Computed values

ZnSe (R3m), biaxial ε∥ = -1%, (0001) plane
functional: PET-OMat-S (machine-learned potential)
lowest optical phonon at the zone centre (negative if imaginary): 42.17 cm⁻¹